{"formula": "diamond cubic silicon", "case": "pair made of N in an interstitial position and C in an interstitial position (Nᵢ–Cᵢ), charge 0, spin 1/2, about Cs symmetry, nucleus: Si with 4 Si at 2.33 to 2.36 Å, 3.15 Å from the atom with the most spin, mean of 2 alike", "xc": "PBEsol on HSE06 geometries", "remark": "the isotropic part lacks core polarization", "isotropic ²⁹Si hyperfine coupling a [MHz]": -25.1, "axial ²⁹Si hyperfine coupling b (A∥ = a + 2b) [MHz]": -4.27}
{"formula": "quartz (silica)", "sg": "P3₂21, no. 154", "case": "pair made of N substituting for O and Al substituting for Si (N_O–Al_Si), charge +1, spin 1/2, about C1 symmetry, nucleus: Si with 3 O at 1.59 to 1.63 Å and 1 N at 1.82 Å, 1.82 Å from the atom with the most spin", "xc": "HSE", "remark": "the isotropic part lacks core polarization", "isotropic ²⁹Si hyperfine coupling a [MHz]": 20.0, "axial ²⁹Si hyperfine coupling b (A∥ = a + 2b) [MHz]": -1.14}
{"formula": "4H-silicon carbide", "case": "B substituting for C (B_C), 4H polytype, charge 0, spin 1/2, on the quasi-cubic site of C, about C1 symmetry, nucleus: Si with 4 C at 1.88 to 1.90 Å, 4.77 Å from the atom with the most spin, mean of 2 alike", "xc": "DD-PBE0 on HSE06 geometries", "remark": "rough, as it's sensitive to the k-mesh; the isotropic part lacks core polarization", "isotropic ²⁹Si hyperfine coupling a [MHz]": 6.96, "axial ²⁹Si hyperfine coupling b (A∥ = a + 2b) [MHz]": -3.33}
{"formula": "beta-silicon nitride", "case": "pair made of the N vacancy and O substituting for N (V_N–O_N), charge -1, spin 1/2, on the N site with 3 Si at a mean 1.73 Å and the N site with 3 Si at a mean 1.74 Å, about Cs symmetry, nucleus: Si with 4 N at 1.72 to 1.75 Å, 3.14 Å from the atom with the most spin, mean of 2 alike", "xc": "HSE", "remark": "the isotropic part lacks core polarization", "isotropic ²⁹Si hyperfine coupling a [MHz]": -12.7, "axial ²⁹Si hyperfine coupling b (A∥ = a + 2b) [MHz]": -0.96}